Simulation summary

When a (100)-oriented tetragonal AsScTe surface [P4/nmm] (7.8 Å thin film) is calculated with LDA (remark: doubtful: it includes the strain energy of another functional's geometry), the surface energy is 1.09 J/m2.